{"formula": "Si-terminated fluorite NiSi2(111) / about 10 Å of melt-quenched TaN / Si-terminated fluorite NiSi2(111) junction", "case": "lowest-energy one of 3 small samples, layers from the bottom up, close-packed rows in parallel, electrodes twinned", "xc": "r²SCAN", "remark": "a learned potential made the glass", "net Bader charge per area of the lower NiSi2 [e/nm²]": -3.2, "net Bader charge per area of the TaN [e/nm²]": 3.3, "net Bader charge per area of the upper NiSi2 [e/nm²]": 0.0}